DFT results

TaN [P-62m], manganese interstitial migration by r2SCAN → Bader atomic charge of manganese in the transition-state configuration 0.05 e, magnetic moment of Mn at the transition state 0.67 Bohr magnetons, relaxation volume at the saddle point 13.9 Å³, d_min(Mn-N) at the TS 1.82 Å, d_min(Mn-Ta) at the TS 2.01 Å